Crystal  Symmetry  Case  Method  Remark  Result  lab value
wolframite-type MgO₄W  P2/c, No. 13  -  HSE06 hybrid DFT  -  computed minimum direct band gap 4.94 eV  band gap 4.06 eV (wolframite, direct, optical absorption)
Na3Fe2RhAs3  Pmmn  -  r2SCAN meta-GGA  -  formation energy from the elements -0.45 eV atom⁻¹  -
RuTe₄W₂  P1̄, No. 2  -  r²SCAN+rVV10  -  crystal density 9.21 g/cm³; decomposition energy (negative if stable) 17 meV/atom; cohesive energy of the solid 5.00 eV atom⁻¹  -
BiNa₃Se₃  Pnma, No. 62  -  r²SCAN+rVV10  -  net spin moment 0.00 μB per atom  -
Cs2TlCuGeTe4  P212121  -  r2SCAN meta-GGA  -  formation energy from the elements -0.60 eV atom⁻¹  -
C₆Cs₃K₃Pd₂Pt  Cm, No. 8  -  r2SCAN meta-GGA  -  volume 26.7 Å³/atom  -
Sr2LaCu2Si2S  R-3m  -  r2SCAN meta-GGA  -  crystal density 4.70 g/cm³; decomposition energy (negative if stable) 15 meV/atom; cohesive energy of the solid 4.46 eV atom⁻¹; Fermi-level density of states 0.22 per eV per atom  -
NaGeN  P63mc  (11-21) surface  r2SCAN meta-GGA  may be polar  surface energy γ 0.85 J/m²  -
Cu₉Sc₅Se₁₂  Pm, No. 6  -  r²SCAN's bands fitted to HSE06's (with spin-orbit coupling)  -  Eg used (HSE06+SOC) 0.96 eV  -
calcite BLuO₃  -  -  r2SCAN meta-GGA  -  lattice thermal conductivity along the a axis at 300 K from the Boltzmann transport equation with r2SCAN 8.61 W/m·K; κL along b at 300 K (r2SCAN, phonon BTE) 8.61 W/m·K; lattice thermal conductivity along [001] at 300 K obtained by solving the BTE with r2SCAN force constants 9.40 W/m·K; cutoff MFP giving half of the total lattice thermal conductivity at 300 K by the BTE with the r2SCAN meta-GGA 51.5 nm; κL (avg., isotopically pure, 300 K, r2SCAN-BTE) 9.00 W/m·K; four-phonon (4ph) share of scattering among the phonons responsible for heat transport at 300 K from the Peierls–Boltzmann equation in r2SCAN 5.0 %  -
KSrNbWO6  Pmmm  -  r²SCAN, from the optical spectrum  -  Drude plasma frequency 4.48 eV  -
Cu₃Mg₂Zn  P4₃32, No. 212  -  r2SCAN meta-GGA  -  r2SCAN square-wire resistivity ρ (w = 8 nm, T = 300 K, any SOC correction included) 18.2 μΩ·cm; Drude relaxation time at 300 K (r2SCAN, with any spin-orbit correction) 15.8 fs; phonon contribution to the resistivity at 77 K from Ziman's formula with the r2SCAN functional and any spin-orbit coupling (SOC) correction 0.89 μΩ·cm; plasma frequency (r2SCAN, with any SOC correction) 7.09 eV; temperature coefficient of the phonon-limited resistivity at 300 K (r2SCAN, with any spin-orbit correction) 0.367 % per K; maximum-to-minimum directional resistivity ratio from r2SCAN with any spin-orbit coupling correction 1.00  -
Be5Al6O14  P21  -  a fit to the RPA's screening (on r²SCAN's bands)  -  screening wavenumber 1.50 Å⁻¹  -
V2Au3N  P-3m1  -  DFT (PBEsol)  -  300 K nanowire resistivity for a square cross section 8 nm on a side 22.2 μΩ·cm  -
Al₃SbTe₃  Amm2, No. 38  temperature: 300  Boltzmann equation in PET-MAD, on a structure that the potential relaxed and DFT didn't  -  κC/(κP + κC) at 300 K (phonon BTE, ML potential) 1.00 %; four-phonon scattering fraction for heat-carrying phonons at 300 K (BTE, MLIP) 14.0 %; MLIP-BTE mean free path Λ50 at 50% thermal conductivity accumulation at 300 K 27.6 nm; κ_lat (a axis, 300 K, MLIP-BTE) 6.67 W/m·K; BTE-calculated LTC along the b axis at 300 K using a machine-learning force field (MLFF) 3.01 W/m·K; lattice thermal conductivity κL in the c direction at 300 K from the phonon BTE with a machine learning interatomic potential 2.15 W/m·K  -
CaBeI4  Pnma  -  r²SCAN+rVV10  -  volume 37.1 Å³/atom  -
Cd2AsI  Pbam  -  HSE06+D3  -  computed bandgap 1.67 eV  -
ClK₂SbSn  P3m1, No. 156  -  r²SCAN+rVV10  -  volume 33.8 Å³/atom  -
AlAs₂GeLiSi₆  P3m1, No. 156  temperature: 300, mass of: Ge, mass: 28.1  Boltzmann equation in the hybrid HSE06, with Ge's mass set to 28.1  -  coherence fraction κC/κL at 300 K (HSE06 phonon BTE, one element's mass changed) 0.50 %; proportion of heat-carrying phonon scattering due to 4-phonon interactions at 300 K (Peierls-Boltzmann equation, HSE06 hybrid functional, one element assigned a different mass) 8.5 %; MFP above which phonons carry half of the heat at 300 K (HSE06 Boltzmann transport, mass of one element altered) 99.1 nm; a-axis phonon thermal conductivity κph at T = 300 K from HSE06 Boltzmann transport with one element's mass artificially changed 40.29 W/m·K; HSE06 phonon thermal conductivity in the b direction at 300 K from Boltzmann transport theory with one element's mass artificially altered 40.29 W/m·K; HSE06 phonon thermal conductivity in the c direction at 300 K from the Boltzmann transport equation with the mass of one atomic species changed 4.32 W/m·K  -
GeNaS₂  R3̄m, No. 166  -  r²SCAN+rVV10, from the Fermi surface  -  average plasma frequency 3.46 eV  -
Br₄LiRb₃  Pmmn, No. 59  -  r²SCAN+rVV10  -  volume 35.2 Å³/atom  -
GeSbTe₃  Pc, No. 7  -  phonons at Γ and the response to a field (r²SCAN+rVV10)  -  static dielectric constant used in AMSET 22.2; effective polar optical phonon energy 11 meV  -
CoInLiTa  F4̄3m, No. 216  -  r²SCAN+rVV10  -  shear elastic modulus 88 GPa; Young's modulus of elasticity 222 GPa  -
AsGaO₆Sn  P312, No. 149  (101̄1) surface  r2SCAN meta-GGA  may be polar  surface energy γ 1.35 J/m²  -
tetragonal NbO₃Sr  -  -  r2SCAN meta-GGA  -  transparency bandwidth above the lowest plasmon energy 2.75 eV; width of the spectral range with hyperbolic behavior 0.00 eV; metric chroma (C*) 83; CIELAB L* 60; redness (a*) 50; CIE 1976 colour parameter b* 66  -
CsSb₃Sn₃  Pnma, No. 62  -  HSE06 hybrid DFT  -  computed minimum direct band gap 1.02 eV; crystal density 5.30 g/cm³; decomposition energy (negative if stable) -46 meV/atom  -
CuFeSe₂  P4̄m2, No. 115  -  r2SCAN meta-GGA  -  shear elastic modulus 21 GPa; Young's modulus of elasticity 57 GPa  -
Ge₃Ir₄Sb₆Te₃  R3̄, No. 148  temperature: 300, doping: 20  r²SCAN with spin-orbit coupling  -  n-type conductivity mass at 300 K and a doping level of 10²⁰ cm⁻³ 0.47 mₑ; n-type PF_max (300 K, τ = 10 fs) 3.8 μW/(cm K²); n-type PF_max (best axis, 300 K, τ = 10 fs) 4.6 μW/(cm K²); hole conductivity effective mass m*c (p = 10²⁰ cm⁻³, T = 300 K) 0.32 mₑ; (S²σ)_max for hole doping (CRTA, τ = 10 fs, T = 300 K) 1.2 μW/(cm K²); (S²σ)_max for hole doping along the highest-PF axis (CRTA, τ = 10 fs, T = 300 K) 1.2 μW/(cm K²)  -
Ru₄SeTe₇  R3, No. 146  -  HSE06 hybrid DFT  -  net spin moment 0.00 μB per atom  -
Nb2N  Pnnm  -  r2SCAN meta-GGA  -  computed bandgap 0.00 eV  Nb2N (phase not stated): band gap 0 eV (a metal, no gap)
CaDy₃Ni₆O₂P₆  Pmma, No. 51  -  r2SCAN meta-GGA  -  shear elastic modulus 64 GPa; Young's modulus of elasticity 163 GPa  -
GeIrTa  F4̄3m, No. 216  temperature: 300, grain: 20  Boltzmann equation in PET-MAD, on a structure that the potential relaxed and DFT didn't  -  κC/(κP + κC) at 300 K (phonon BTE, ML potential) 0.44 %; four-phonon scattering fraction for heat-carrying phonons at 300 K (BTE, MLIP) 3.3 %; MLIP-BTE mean free path Λ50 at 50% thermal conductivity accumulation at 300 K 63.1 nm; κ_lat (a axis, 300 K, MLIP-BTE) 30.23 W/m·K; BTE-calculated LTC along the b axis at 300 K using a machine-learning force field (MLFF) 30.23 W/m·K; lattice thermal conductivity κL in the c direction at 300 K from the phonon BTE with a machine learning interatomic potential 30.23 W/m·K  -